DFT results

At the PBE0-D3(BJ) on r²SCAN+rVV10 geometries level, one Ne atom in amorphous Nb2O5 (at one cell's lowest site, centred 2.75 Å from the nearest atom of the undisturbed glass, closest contact Ne to O 2.81 Å) (remark: not checked against measurements; a learned potential made the glass) shows a solution energy (relative to the free gas, negative if bound) of -0.01 eV. According to optB86b-vdW on r²SCAN geometries, a molybdenum interstitial (Moᵢ) in tungsten carbide in P-6m2, hexagonal (remark: not checked against measurements) has a Mo defect formation energy (reference: elemental bulk Mo) of 11.01 eV.